{"formula": "O vacancy plus H close to the interface between amorphous SiO2 and a MoS2 monolayer", "case": "z = 1.8 Å into amorphous SiO2, with z = 0 at interface 1", "xc": "TASK", "remark": "one site in one model; one charge is only metastable; the passivant doesn't stay bonded at the defect; includes a wider rearrangement of the stack; the same calculation in HSE06 missed its lab check", "ε(+2/+1) − E_VBM (monolayer MoS2) [eV]": -3.83}
{"formula": "S replacing O near the interface of amorphous Al2O3 on a single MoS2 layer", "case": "3-coordinated site (all Al) in amorphous Al2O3, 3.6 Å away from interface 1", "xc": "r2SCAN+rVV10", "remark": "one site in one model; a metastable level in HSE06; not converged with the cell's size; the same calculation in HSE06 missed its lab check", "ε(+1/0) − E_VBM (monolayer MoS2) [eV]": 0.32}